DFT results

r2SCAN gives KLuBeS3 (space group Cmcm) an electron band mass of 0.59 m_0.

r2SCAN gives Mg6PdO8 (space group Fm-3m) an electron band mass of 0.90 m_0.

r²SCAN+rVV10 predicts that CeScBr6 (space group P-31m) has an electron band mass of 13.00 m_0.

r²SCAN+rVV10 gives Na4AgAt5 (space group R-3m) an electron band mass of 0.21 m_0.

r²SCAN+U gives ScTaV2O6 (space group R3) an electron band mass of 2.70 m_0.

r2SCAN gives SrZnZr2N4 (space group Cmcm) an electron band mass of 0.59 m_0.

r²SCAN+rVV10 gives CsPbI2Cl (space group P4/mmm) an electron band mass of 0.20 m_0.

r²SCAN+rVV10 predicts that (CH3NH3)2NaRuCl6 (space group C2/m) has an electron band mass of 8.10 m_0.

r²SCAN+rVV10 predicts that Tl3SmSc2Te6 (space group C2/m) has an electron band mass of 0.89 m_0.

r2SCAN gives zavaritskite (BiOF) (space group P4/nmm) an electron band mass of 0.47 m_0.

r2SCAN predicts that NaBa3NpO6 (space group R-3c) has an electron band mass of 20.00 m_0.

r2SCAN predicts that TbWO4Br (space group P-1) has an electron band mass of 1.60 m_0.

r²SCAN+rVV10 gives C10H13N3O (space group P-1) an electron band mass of 3.10 m_0.

As measured, WO3 (P21/c) has an electron mass of 0.9 m_e (298 K, approximate value). r2SCAN predicts that hexagonal WO3 (space group P6/mmm) has an electron band mass of 0.34 m_0.

r2SCAN predicts that Rb2CeNpN4 (space group P2/m) has an electron band mass of 8.20 m_0.

r2SCAN predicts that Ca2CeZrN4 (space group P2/m) has an electron band mass of 0.53 m_0.

r2SCAN gives CdSeO4 (space group Pmn21) an electron band mass of 0.36 m_0.

r²SCAN+rVV10 predicts that In3SCl7 (space group P3m1) has an electron band mass of 0.43 m_0.

r2SCAN gives BaLu2O4 (space group Fd-3m) an electron band mass of 0.42 m_0.

r2SCAN predicts that ZnP2S6 (space group C2/c) has an electron band mass of 0.86 m_0.

r2SCAN gives LiLa3B2O8 (space group P-3m1) an electron band mass of 2.00 m_0.

r²SCAN+rVV10 predicts that Cs2CdTe2 (space group Ibam) has an electron band mass of 0.27 m_0.

r²SCAN+U+rVV10 predicts that CrOBr (space group Pmmn) has an electron band mass of 1.60 m_0.

r²SCAN+rVV10 gives CsTiPS5 (space group P-1) an electron band mass of 3.20 m_0.